Computed values

- amorphous SiO₂ surface at a coverage of 4.1 OH per nm², C atom (bonded to H, 2 C and Mg; one of 6 alike) of intact adsorbed MgCp2, surface coverage 0.69 nm⁻²: PBEsol ΔSCF on r2SCAN+rVV10 geometries (remark: not checked against measurements; one small patch, and a learned potential made the glass; the surface is metastable, as it has a lower form; partly dissociated, with a bond stretched by over 18%) core-level C 1s binding-energy shift (relative to C bonded to H, 2 C and Mg in gaseous MgCp2) -1.21 eV
- a-InGaZnO₄ with a surface OH coverage of 6.9 per nm², MoO2Cl2 adsorbed on a full inhibitor layer of aniline (bound by aniline + OH* → C6H6N* + H2O; 4.3 per nm²), less one molecule per cell,, simulation cell cross-section 1.16 nm²: transition-state theory on optB88-vdW//r2SCAN+rVV10 (remark: not checked against measurements; one patch of a glass that a learned potential made; the slab has a lower form; with estimated vibrations) Arrhenius activation energy of molecular desorption (400 °C) 0.96 eV, log10 of the rate constant of molecular desorption in s⁻¹ (250 °C) 7.7, log10 of the rate constant of molecular desorption in s⁻¹ (400 °C) 9.8, log10 of the rate constant of molecular desorption in s⁻¹ (550 °C) 11.1
- zinc-blende AlSb, tungsten at an interstitial site: HSE06 distance from the W atom to its nearest neighbour, Al (charge +2) 2.67 Å, distance from the W atom to its nearest neighbour, Al (charge +1) 2.63 Å, distance from the W atom to its nearest neighbour, Al (charge 0) 2.62 Å
- CHCHCCHCHC* dissociation into CHCCHCHC* and CH* on Co(0001): rev-vdW-DF2 (remark: this method missed its lab check) activation barrier from the adsorbed reactant 0.91 eV
- monoclinic HfO₂ (P21/c), film constrained in plane to the (001) net of the polar phase, biaxially strained by +1%, in its own energetically favored orientation: PBEsol (remark: not checked against measurements) energy relative to the polar Pca21 film -58.2 meV per formula unit
- Ru2NbAl (Fm-3m): r2SCAN (remark: not checked against measurements; it has a gap in HSE06, so may be no metal) ballistic conductance per area (across the (001) plane) 0.0317 ×10¹⁵ S/m², ballistic conductance per area (across the (110) plane) 0.0337 ×10¹⁵ S/m², ballistic conductance per area (across the (111) plane) 0.0351 ×10¹⁵ S/m², ballistic conductance per area (mean over all planes) 0.0337 ×10¹⁵ S/m²
- gas-phase reaction Ge(iBu)Cl3 → GeHCl3 + Me2C=CH2: PBE0-D3(BJ) (remark: not checked against measurements) reaction enthalpy at 298 K 131.7 kJ/mol, reaction entropy at 298 K and 1 bar 164 J/(mol K)
- MgCl₂(101̄4) slab, reaction Mg(NH2)2* → Mg vacancy + Mg(NH2)2(g) at a top Mg atom (originally bonded to 5 Cl), 1.56 nm^2 surface supercell: r2SCAN+rVV10 (remark: not checked against measurements) desorption energy of the etch product 4.39 eV